r²SCAN gives near-interfacial V_O defect with one N atom added, a-HfO2 on a-SiO2 (2.0 Å into the a-HfO2 from interface 1) (remark: one site in one model; the glass itself may hold the carrier; the same calculation in HSE06 missed its lab check) a +2/-1 trap level above the valence band edge of amorphous HfO2 of 0.71 eV.

r²SCAN gives near-interfacial V_O defect with one H atom added, a-HfO2 on a-Al2O3 (5.0 Å into the a-Al2O3 from interface 1) (remark: one site in one model; the glass itself may hold the carrier; the same calculation in HSE06 missed its lab check) a +1/-1 trap level above the valence band edge of amorphous HfO2 of 3.85 eV.